DFT results

When rhombohedral mercury(II) orthoborate (R3̄c) is calculated with r2SCAN+rVV10, the Pugh's ratio B/G is 2.64, the longitudinal wave velocity is 3.09 km s⁻¹, the speed of sound (transverse waves) is 1.55 km s⁻¹, the vm is 1.74 km s⁻¹, the Debye temperature is 219 K and the amorphous limit of the lattice thermal conductivity is 0.61 W/m-K.